First-principles data

At the r2SCAN+rVV10//rev-vdW-DF2 level, the step in which adsorbed Al(C2H5)2 and adsorbed Ta(CH3)3Cl2 react to give adsorbed Al(C2H5)2Cl and adsorbed Ta(CH3)3Cl on Al-terminated Al3Ta(110) (remark: the same calculation in rev-vdW-DF2 missed its lab check; an adsorbed state has a lower form, perhaps behind a barrier; a lower minimum lies just before the saddle; the top lies below the separated reactants or products) shows an E_a relative to separately adsorbed reactants of -0.86 eV.
According to r2SCAN+rVV10, SnCl4 adsorbed on α-cristobalite SiO2(101) with 2.4 × 10¹⁴ OSiMe3 and 2.4 × 10¹⁴ OH per cm² (coverage 0.61 per nm², intact) (remark: not checked against measurements; distant slab atoms move, so it may depend on the cell's size; one of several forms of this termination) has an adsorption energy (negative if bound) of -0.61 eV.
According to r2SCAN+rVV10, the reaction Br(g) → Br(surface) on otherwise bare NiSi(010) slab (Pnma, with b the smallest lattice parameter) carrying 0.9 Br adatoms per nm² (1.13 nm² cell) (remark: not checked against measurements; the starting surface has a lower form) has a ΔE_r averaged over coverage from 0 to this value of -3.41 eV.
According to harmonic transition-state theory on RPBE//rev-vdW-DF2, the surface reaction Mo(NH)Cl3(ads) → Mo(HCl)NCl2(ads) on Mo/N-terminated β-Mo2N(001) (remark: the program warned about an electronic state; no saddle was found on the path) has a log10 k_fwd (s⁻¹) at 200 °C of -6.0, a log10 k_fwd (s⁻¹) at 300 °C of -2.4 and a log10 k_fwd (s⁻¹) at 400 °C of 0.1.
According to HSE06-D3(BJ)//r2SCAN+rVV10, the reaction Cl* + H* → HCl(g) (recombinative desorption) at the two atoms of one dimer (Si-Cl and Si-H) on otherwise clean 2×1 Si0.75Ge0.25(001) (2.41 nm² cell) (remark: not checked against measurements; one random arrangement of the alloy; the surface rearranged as it relaxed) has a reaction energy to the separated products of 2.80 eV, a surface reaction energy excluding product desorption of 2.38 eV and an E_des (product) of 0.42 eV.
At the DFT-r2SCAN level, (Be, Si)-codoped w-AlN with Be on 4.17% and Si on 4.17% of cation sites (stress-free, one quasi-random Al44Be2Si2N48 cell) shows a static relative permittivity ε_r normal to c at constant strain of 7.97 and a clamped static relative permittivity along the c axis of 9.38.
According to RPBE//rev-vdW-DF2, formation of cyclo[C(CH2CH3)CH2CH2CH2CH2]* and H* from cyclo[CH(CH2CH3)CH2CH2CH2CH2]* on the Ru(0001) facet (remark: not checked against measurements) has a reaction energy for separately adsorbed reactants and products of 0.62 eV.
According to r2SCAN+rVV10, a free-standing (001) film of 8 cation layers cut from tetragonal (P42/nmc) Hf0.5Zr0.5O2 (indexed on a 3.6 × 3.6 × 5.2 Å cell, Hf and Zr in alternate planes, in-plane lattice relaxed, with areas as cut, bare) (remark: not checked against measurements; the film left that phase as it relaxed, and what it became depends on the search) has a surface excess energy per unit area relative to the parent crystal, averaged over both sides of 1.230 J/m², a ΔE vs. bulk monoclinic (P21/c) of 340.5 meV per cation and an absolute difference in E_vac between the top and bottom surfaces of 0.01 eV.
At the scalar-relativistic r2SCAN level, an isolated pair of neutral Te and I atoms (lowest electronic state found) shows an E(next) − E(lowest) for the electron configurations found at R = 0.35 Å of 0.01 eV, an E(next) − E(lowest) for the electron configurations found at R = 0.6 Å of 0.33 eV, an E(next) − E(lowest) for the electron configurations found at R = 0.7 Å of 0.07 eV, an E(next) − E(lowest) for the electron configurations found at R = 0.9 Å of 0.35 eV and an E(next) − E(lowest) for the electron configurations found at R = 1 Å of 0.93 eV.
According to DFT-HSE06, a Si_N center in β-trisilicon tetranitride (charge +2, spin 1/2, on the N site with 3 Si at a mean 1.73 Å, about C1 symmetry, nucleus: N with 3 Si at 1.70 to 1.76 Å, 2.76 Å from the atom with the most spin) has an integrated p spin density inside the atomic PAW sphere of 0.078 electrons.
At the rev-vdW-DF2//r2SCAN+rVV10 level, the reaction O-H* + In(NMe2)3 → O-In(NMe2)2* + HNMe2 (first ligand exchange) on hydroxylated rutile SnO2(110), with 4.7 terminal OH and 4.7 bridging OH per nm² (1.29 nm² cell) (remark: not checked against measurements; sensitive to the slab's thickness) shows a reaction energy with both reactants and products at infinite separation of -1.15 eV, an energy change from separated reactants to products still adsorbed on the surface of -2.36 eV and an E_des (product) of 1.21 eV.
According to ωB97M-V/C-PCM//B3LYP-D4, the aqueous Si(OH)2F-H + OH⁻ reaction (Si-H bond broken) (3 further explicit waters, etchant at 1 mol/L, associative path) (remark: this method missed its lab check; in ωB97M-V/SMD it lies below a neighboring minimum, so is no barrier from that side) has a Gibbs free energy of TS3 (H transfer) relative to the separated reactants at 25 °C of -7.8 kJ/mol.